Computed values

DFT (PBEsol) gives Ta2V2GeSi (P4mm) a DOS within ~0.4 eV of E_F of 0.564 states/eV per atom.

HISS gives MgCdY6Al4 (P4/mmm, #123) (superlattice, 1/1 stacking) an atomic volume of 24.4 Å^3/atom.

hybrid DFT (HSE06) predicts that ZnSiSbAs (Pc, #7) (superlattice, 2/2 stacking) has an atomic volume of 24.4 Å^3/atom.

optB88-vdW predicts that K6OSe2 (P-3m1) (remark: doubtful: it includes the strain energy of another functional's geometry) has a ΔH_f of -1.36 eV atom⁻¹.